Simulation summary

Ba2LaTaO6 (C2/m), Ta vacancy
functional: HSE06
transition level above valence band (-3/-5): 2.37 eV
transition level below conduction band (-3/-5): 2.73 eV